DFT results

formula  system  method  DOS near E_F (about ±0.4 eV) [states/eV per atom]
Mn5Si3-type Y5Si3  Cu-for-Si substitution (CuSi), 1 in every 12 substituted  DFT-r2SCAN  0.649